Computed values

At the DFT-LDA level, the (100) face of tetragonal HfCoNiSi<sub>2</sub> (I-4m2, no. 119) (t<sub>film</sub> = 3.7 Å) (remark: doubtful: it includes the strain energy of another functional's geometry) shows an E<sub>surf</sub> of 2.63 J/m². According to PBE+D3(BJ), the (111) face of fluorite-type AuGa<sub>2</sub> (t<sub>film</sub> = 10.7 Å) (remark: doubtful: it includes the strain energy of another functional's geometry) has an E<sub>surf</sub> of 0.99 J/m².